First-principles data

Formula; Space group; System; Functional; Remark; Formation energy from the elements [eV/atom]
Na6GeTe; P-6m2; -; DFT-PBE; -; -0.34
orthorhombic Ti2GaAl; Pmmm; -; DFT-PBEsol; -; -0.47
trigonal Re2SSe2Te; P3m1; -; PBE+D3(BJ); -; -0.10
tetragonal Sr2HfRuO6; I4/m; -; DFT-r2SCAN; -; -2.91
monoclinic Nb3AsP2; Cm; ordering with Cm symmetry, 25% of pairs unlike; PET-OMAD-S (machine-learned potential); -; -0.98
tetragonal Ba3ZrHf2O9; P4/mmm; -; DFT-PBE; doubtful: it includes the strain energy of another functional's geometry; -3.29
tetragonal SrAl4; I4/mmm; -; DFT-PBEsol; -; -0.22
orthorhombic Ba2CoGa3; Fmmm; -; DFT-PBE; -; -0.22
PtCu2; I4/mmm; -; MACE-MPA-0 (machine-learned potential); doubtful: it relaxed to a cell whose proportions differ from the given one's by over 8%; -0.11
tetragonal HgSnSTe; P4/mmm; -; DFT-r2SCAN; -; -0.12
monoclinic Pt4GeSi3; Pm; -; DFT-PBE; -; -0.61
monoclinic ScCu2GaO4; P2/m; -; vdW-DF-C09; -; -1.97
orthorhombic YScAlN3; Imm2; -; DFT-PBE; doubtful: it includes the strain energy of another functional's geometry; -1.47
Tl2Te5; I4/m; -; DFT-PBEsol; -; -0.01
monoclinic Pb4GeSn3; P2; -; DFT-r2SCAN; -; 0.14
GeSc2Se2Te2; R3m; -; PW91; -; -0.48
monoclinic HfZr2NbO8; Cm; -; SevenNet-0 (machine-learned potential); -; -3.17
cubic La5Ni3In2; I213; -; DFT-PBE; -; -0.36
CrTiSiN; R3m; -; DFT-PBEsol; -; -0.84
HfTa5N6; P-31m; -; SevenNet-l3i5 (machine-learned potential); -; -1.04
trigonal Ga3P2As; P3m1; -; PBEsol+D3; -; -0.36
rhombohedral MgCdZn3S5; R3m; -; DFT-r2SCAN; doubtful: it includes the strain energy of another functional's geometry; -1.05
orthorhombic InBNP; Pmm2; -; DFT (LDA); doubtful: it includes the strain energy of another functional's geometry; 0.50
TiYSc2O6; R32; -; DFT-r2SCAN; -; -3.47